Computed values

r²SCAN predicts that BaSrSiO4 (P21/m) has a calculated density of 4.72 g/cc, a decomposition energy ΔE_d (compound minus competing phases) of 67 meV atom⁻¹ and an atomization energy per atom of 6.07 eV atom⁻¹.